First-principles data

| crystal | space group | theory | result |
|---|---|---|---|
| Hf2NbC3 | Pnma | r2SCAN | Hf 5d orbital occupancy per atom 2.8; Nb 4d orbital occupancy per atom 3.8; C 2p orbital occupancy per atom 3.3; C 2p-band center vs. EF (occupied states) -3.67 eV |
| SnGe2O4 | P42/mbc | r2SCAN | Sn 5s orbital occupancy per atom 0.6; Sn 5s-band center vs. VBM (occupied states) -8.34 eV; Sn 5p orbital occupancy per atom 0.9; Sn 5p-band center vs. VBM (occupied states) -5.70 eV; Ge 4s orbital occupancy per atom 1.6; Ge 4s-band center vs. VBM (occupied states) -5.13 eV |
| PbInS2Cl | P2_1/m | r2SCAN | electronic band gap at the r2SCAN level without SOC 1.81 eV |
| PdRh3Te6 | R3 | r2SCAN | theoretical Eg (with SOC) 0.00 eV |